| Compound | Space group | System | Theory | Remark | Result |
|---|---|---|---|---|---|
| ordered LaIr2Ge0.5Si1.5 | P-4m2 | ε_biax = -1.2% in the (001) plane | r2SCAN | - | cell parameter a 4.178 Å; lattice parameter c 10.12 Å; density 11.32 g/cm^3; ⟨dNN⟩ 2.596 Å; shortest Si–neighbor distance in the first coordination shell 2.444 Å; longest Si–neighbour distance in the first coordination sphere 2.482 Å |
| Mn13Fe3 | Amm2 | - | PBEsol | doubtful | mean density of states in a window of roughly ±0.4 eV centred on EF 1.229 states/eV per atom; spin polarisation in the vicinity of the Fermi level -9.16 %; highest spin moment of any atom 1.429 μ_B |